r²SCAN ΔSCF on r²SCAN+rVV10 geometries predicts that a surface Al atom (bonded to 3 O, and to C of the adsorbate; 0.4 Å above the adsorbate-free surface's top heavy atom) beside reacted GaEt3 (split into C4H10Ga (on Al and O) and C2H5 (on Al)) on clean α-Al<sub>2</sub>O<sub>3</sub>(0001) surface (surface coverage 0.73 nm⁻²) (remark: its lab check passed, but had no case like this; other products may be lower) has an E<sub>B</sub>(Al 2p3/2) − E<sub>B</sub>(substrate Al 2p3/2) of -0.08 eV, an initial-state contribution to the Al 2p3/2 core-level shift relative to the substrate peak of -0.23 eV and a final-state contribution to the Al 2p3/2 core-level shift relative to the substrate peak of 0.15 eV.